With SG4, we obtain for substitutional Be on the Sb site (next to 3 Se and 3 Te) in Sb2Se2Te (space group R3m, No. 160) (dopant: Be, 12.5%) a calculated gap between filled and empty levels of 0.000 eV.